compound & symmetry & system & functional & remark & substitution energy [eV] \\
\hline
B4PAs2Sb & Cm & S incorporated on the As sublattice (site 1 of 2), 1 out of 12 & r2SCAN+SOC & doubtful: it includes the strain energy of another functional's geometry & 1.62 \\